DFT results

HfZrC2 [P4/mmm] / vdW-DF-cx (remark: doubtful: it includes the strain energy of another functional's geometry) / ΔH<sub>mix</sub> relative to ZrC (Fm-3m) and HfC (Fm-3m) 3.001 meV atom⁻¹